Calculated properties

| formula | space group | system | functional | remark | result |
|---|---|---|---|---|---|
| Lu3CuS3Te2 | P-62m | - | DFT (PBE) | without LO-TO splitting | ω_max(Γ) 351 cm⁻¹ |
| Mo4Re | C2/m, no. 12 | -1% equibiaxial strain in (001) | DFT (PBEsol) | - | volume per atom 15.0 Å3/atom |